First-principles data

Formula & Symmetry & Case & Theory & Vacuum work function [eV] \\
\hline
hexagonal HfMn$_{6}$Sn$_{6}$ & P6/mmm & (10$\bar{1}$1)-oriented surface, 12.2 Å thick & v2-sregTM & 4.41 \\